Simulation summary

formula; case; theory; remark; absolute IR intensity A per cell (E-field perpendicular to the surface) [km/mol]
hydroxylated (101) face of α-cristobalite SiO₂ with 4.9 OH nm⁻² present as single silanols; "band of the N-N stretch of NH bonded to Hf and N (mixed with the symmetric N-C stretch of CH3 bonded to N; rock of CH3 bonded to N; one mode per cell) at the reacting site after the step O-HfCl3* + Me2NNH2 → O-HfCl2(NHNMe2)* + HCl (earlier: HfCl4 binds at O-H and loses Cl as HCl), in-plane cell area of 1.6 nm²"; GGA-PBEsol; "not checked against measurements; the product may have lower forms"; 180